Computed values

Formula  Symmetry  System  Functional  Remark  Result
4H-SiC  P63mc  Cd on C's site, 4H polytype, hexagonal (h) C site, neutral, 2 unpaired electrons, 1e20 defects/cm³, averaged over directions  r²SCAN + T-matrix and Boltzmann transport  this method missed its lab check; leaves out scattering by the defect's spin or reorientation  κL at 200 K 168 W m⁻¹ K⁻¹; κL at 400 K 96.4 W m⁻¹ K⁻¹; κL at 600 K 72.7 W m⁻¹ K⁻¹
Cu(100) (clean surface)  -  C atom (in C6H18N3Ti; bonded to 3 H and N; one of 6 alike) of the adsorbed product of the step Ti(NMe2)4 → Ti(NMe2)3* + NMe2*, coverage 0.99 × 10¹⁴ cm⁻²  PBEsol ΔSCF on r²SCAN+rVV10 geometries  not checked against measurements; the product may have lower forms; the hole is probably overscreened in this small cell; a charge-transfer final state, so the main line may lie higher  core-level C 1s binding-energy shift (relative to C bonded to 3 H and N in gaseous Ti(NMe2)4, a mean over 8 such atoms, after adding the adsorbate-free surface's work function) 0.02 eV
crystalline CoO  Fm-3m  etch reaction CoO(s) + 2 HCl(g) + NH3(g) → CoCl2(NH3)(g) + H2O(g)  rev-vdW-DF2//r²SCAN+rVV10  only r2SCAN+rVV10 has a lab check's verdict  ΔE_rxn per atom removed (overall reaction) -0.68 eV
fluorinated rutile SnO2(110), with 9.3 F per nm²  -  reaction Sn* + 4 F* + 3 Htfac(g) → Sn vacancy + SnF(tfac)3(g) + 3 HF(g) (tfac = trifluoroacetylacetonate) at a top Sn atom (originally bonded to 5 O and 1 F), 1.29 nm² cell  RPBE//r²SCAN+rVV10  r2SCAN+rVV10 missed its lab check on which materials etch; sensitive to the slab's thickness  ΔE_rxn per atom removed (overall reaction) 3.57 eV
fragmentation CHCHCCHC(a) → CHCCHC(a) + CH(a) on (210)-oriented HfSi with silicon termination (axis convention b < c < a)  -  -  RPBE//rev-vdW-DF2  -  ETS − EIS, with the adsorbed reactant as initial state 1.65 eV
the second transition state in the aqueous cleavage of the Al-O bond of AlF2(H2O)-OAl(OH)2(H2O) (a cluster model of Al2O3) by HF with H3O⁺  -  3 further explicit waters, etchant at 1 mol/L, its parts already together, a path on which the metal first binds the new group; at this point: Al-O breaks  B3LYP-D4/C-PCM  -  abs(ν_imag) 46 cm^-1
Ta2N  P-3m1, #164  random substitution of nitrogen by oxygen, 6.1 defects per 100 lattice sites, i.e. 18% of the N sublattice, static lattice, directionally averaged  LDA + Kubo-Greenwood on PBEsol geometries  the extrapolation to zero broadening is over 20% unsure  residual resistivity ρ0 19.9 μΩ-cm; specific residual resistivity of the defects ρ0/c 3.3 μΩ cm per % of sites
cubic diamond (C)  -  Be on a lattice site complexed with Mg on a lattice site, spin-1/2 center with charge -1, near-Cs symmetry  HSE06  -  spin population summed over all Be atoms 0.00 electrons; spin population summed over all C atoms 0.95 electrons; spin population summed over all Mg atoms 0.05 electrons
Ni2Si  Pnma  free-standing 0.64 nm diameter [100] nanowire, 15 atoms per repeat, as Ni10Si5, 300 K, current along the wire  RPBE on rescaled r²SCAN geometries  not checked against measurements; partly reconstructed from the ideal cut; functionals differ widely on its moments  conductance in the ballistic limit (Fermi energy shifted by -0.2 eV) 2.26 G₀; conductance in the ballistic limit (Fermi energy shifted by -0.1 eV) 1.73 G₀; conductance in the ballistic limit (Fermi energy shifted by +0.1 eV) 2.55 G₀; conductance in the ballistic limit (Fermi energy shifted by +0.2 eV) 2.99 G₀
InGaZnO4 (amorphous, 6.9 surface OH per nm²)  -  Zn atom (bonded to 3 O of the surface) of the adsorbed product of the step O-H* + O-ZnEt* → (O)2Zn* + C2H6 (earlier: ZnEt2 binds at O-H and loses Et as C2H6), coverage 0.86 × 10¹⁴ cm⁻²  PBEsol ΔSCF on r²SCAN+rVV10 geometries  not checked against measurements; one small patch, and a learned potential made the glass; the surface is metastable, as it has a lower form; the product may have lower forms  Zn 2p3/2 BE shift referenced to Zn bonded to 2 C in the free diethylzinc molecule -1.27 eV
the gas-phase dissociative electron attachment e⁻ + YCp2(SH) → YCp(SH)⁻ + Cp  -  -  r²SCAN-D4//ωB97X-D3(BJ)  not checked against measurements  0 K thermochemical threshold energy 3.61 eV
one fluorine atom introduced into the amorphous Ti35Si22N43 structure  -  strongest binding site per cell, averaged across cells  r2SCAN  a most stable site has a host atom moved to another place, and a lower one may have been missed; a learned potential made the glass  number of host atoms coordinating F 2.7